Relaxed structures from a DFT study of the reaction MoF5* → MoF4* + F* on Si-terminated tetragonal MoSi2(112) precovered with 6.5 Cl per nm²

They can include metastable forms and reference structures, such as a clean host or a free molecule. Learned potentials proposed many of the starting structures, and made any amorphous part.

A slab (Cl8Mo24Si60), relaxed in rev-vdW-DF2 with the first 48 atoms held:
92
Lattice="12.8556 0 0 -3.222 9.6417 0 0 0 25" pbc="T T F"
Si 3.178 3.18 6
Si 9.606 3.18 6
Si -0.039 6.394 6
Si 6.389 6.394 6
Si 3.172 9.608 6
Si 9.6 9.608 6
Si 5.609 2.397 6.673
Si 12.036 2.397 6.673
Si 2.392 5.611 6.673
Si 8.82 5.611 6.673
Si -0.825 8.825 6.673
Si 5.603 8.825 6.673
Mo 1.581 1.583 7.321
Mo 8.009 1.583 7.321
Mo 4.793 4.797 7.321
Mo 11.22 4.797 7.321
Mo 1.576 8.011 7.321
Mo 8.004 8.011 7.321
Si 3.982 0.769 7.968
Si 10.41 0.769 7.968
Si 0.765 3.983 7.968
Si 7.193 3.983 7.968
Si 3.977 7.197 7.968
Si 10.404 7.197 7.968
Si 3.196 3.199 8.641
Si 9.624 3.199 8.641
Si -0.02 6.413 8.641
Si 6.407 6.413 8.641
Si 3.191 9.627 8.641
Si 9.619 9.627 8.641
Mo 5.597 2.385 9.289
Mo 12.024 2.385 9.289
Mo 2.38 5.599 9.289
Mo 8.808 5.599 9.289
Mo -0.836 8.813 9.289
Mo 5.591 8.813 9.289
Si 1.57 1.571 9.937
Si 7.997 1.571 9.937
Si 4.781 4.785 9.937
Si 11.209 4.785 9.937
Si 1.564 7.999 9.937
Si 7.992 7.999 9.937
Si 4 0.787 10.609
Si 10.428 0.787 10.609
Si 0.784 4.001 10.609
Si 7.212 4.001 10.609
Si 3.995 7.215 10.609
Si 10.423 7.215 10.609
Mo 3.193 3.183 11.24
Mo 9.601 3.194 11.248
Mo -0.036 6.392 11.243
Mo 6.411 6.391 11.276
Mo 3.185 9.627 11.259
Mo 9.611 9.613 11.276
Si 5.599 2.416 11.811
Si -0.834 8.819 11.815
Si 2.381 5.614 11.866
Si 8.768 5.654 11.876
Si 5.624 8.809 11.874
Si 12.008 2.384 12.044
Si 8.043 1.601 12.563
Si -1.454 4.76 12.576
Si 1.598 1.625 12.663
Si 4.793 4.773 12.691
Si 1.578 7.932 12.767
Si 8.034 8.011 12.772
Mo 4.018 0.792 13.149
Mo 3.997 7.21 13.101
Mo 10.381 0.792 13.208
Mo 7.226 3.948 13.228
Mo 0.891 4.051 13.194
Mo -2.383 7.23 13.199
Si 3.251 3.121 13.798
Si 6.301 6.594 13.845
Si 3.225 9.483 13.835
Si -3.075 9.567 13.794
Si 9.551 4.864 13.995
Si 5.832 2.131 14.232
Si 0.042 6.269 14.156
Si -0.452 8.606 14.205
Si 9.204 2.624 14.515
Si 2.82 5.438 14.476
Si 5.641 8.861 14.548
Si 11.771 1.355 15.148
Cl 0.033 3.197 15.463
Cl 6.633 5.186 15.465
Cl 9.64 6.447 15.538
Cl -0.05 6.467 16.327
Cl 3.091 5.241 16.545
Cl 8.72 2.533 16.566
Cl 5.485 8.59 16.617
Cl 11.771 0.684 17.096
